DFT results

[DFT-PBE] beta-SnS (space group Cmcm), ε_biax = -0.5% in the (100) plane: energy relative to the unstrained structure = 0.340 meV/atom, ⟨σ_∥⟩ (tension positive) = -0.260 GPa